Simulation summary

MoTiSeTe₃ (space group P6̄m2, no. 187), lattice fixed to that of NbMoSeTe₃
functional: r²SCAN+rVV10
average nearest-neighbor distance: 2.698 Å
average distance from the Ti site to its 6 nearest neighbors: 2.670 Å

lithium barium chromium oxide Li₂BaCrO₄ (space group I4̄2m, no. 121), udud magnetic order
functional: DFT-LDA
calculated electronic band gap: 0.74 eV

intermetallic FeIr₈ (space group I4/mmm, no. 139), (001) plane strained biaxially by +1%
functional: r²SCAN
mean atomic volume: 14.2 Å3/atom

intermetallic Fe₃Co₄Ni₃ (space group P3m1, no. 156)
functional: MACE-MPA-0 (machine-learned potential)
Voigt–Reuss–Hill shear modulus: 62.56 GPa
Young's modulus (Voigt–Reuss–Hill average): 166.4 GPa
elastic stiffness c11: 257.3 GPa
elastic stiffness c12: 142.0 GPa
elastic stiffness c13: 84.79 GPa
elastic stiffness c33: 327.8 GPa

Zn₈HgBeSe₆Te₄ (space group C2, no. 5)
functional: r²SCAN
hole eff. mass (directional harmonic avg.): 0.257 m_0

MgBa₂Se₂F₂ (space group P4̄m2, no. 115), lattice fixed to that of Ba₂CdSe₂F₂
functional: r²SCAN
average nearest-neighbor distance: 2.642 Å
average distance from the Mg site to its 4 nearest neighbors: 2.643 Å

NbW3S4Te4 (space group Pm)
functional: r²SCAN+D3(BJ)
mean atomic volume: 22.2 Å3/atom

intermetallic MnIr₂Zn (space group P4/mmm, no. 123)
functional: MACE-MPA-0 (machine-learned potential)
remark: not the ground state
elastic stiffness c44: 114.9 GPa
Poisson's ratio (Voigt–Reuss–Hill average): 0.351
longitudinal wave speed c_L in a polycrystal: 4.293 km s⁻¹
transverse wave speed c_T in a polycrystalline solid: 2.058 km s⁻¹
Debye temperature from elastic wave velocities: 286.6 K